{"compound": "NbMo₂Te₂Se₄", "space_group": "P3m1, trigonal", "method": "r2SCAN+rVV10", "site moments (Nb) [μB]": 0.36}
{"compound": "Ag₅PS₄Cl₂", "space_group": "Amm2, orthorhombic", "method": "DFT (r2SCAN)", "gap slope with pressure [meV/GPa]": 42.5, "calculated gap slope with log volume [eV]": -2.05, "hydrostatic bulk modulus [GPa]": 48.3}